First-principles data

## Ga1 N1, lithium-for-gallium substitution next to a manganese-for-gallium substitution, charge -1, Cs symmetry, local vibrational mode: the 6th highest of 7, mostly of atoms other than the defect's Li, in a phonon gap
r2SCAN results
mode kinetic energy fraction on N at 2.19 Å from the defect's Li: 0.67
kinetic energy fraction of the mode localized on a Mn atom near the defect: 0.09
kinetic energy fraction of the mode localized on a Ga atom near the defect: 0.08